Simulation summary

Calculations on monoclinic MgCu2In2S5 [Cm] with HSE03 yield an average volume per atom of 22 Å3/atom.
With rSCAN, we obtain for orthorhombic CsRbLi4As2 [Pmm2] an average volume per atom of 26 Å3/atom.
With vdW-DF-C09, we obtain for trigonal LaCu2InO4 [P-3m1] (+3% biaxial strain in the (0001) plane) an average volume per atom of 17 Å3/atom.
Calculations on monoclinic Pd2InF8 [C2/m] (+0.5% uniaxial strain along [010]) with PET-MAD-S 1.6 (machine-learned potential) yield an average volume per atom of 14 Å3/atom.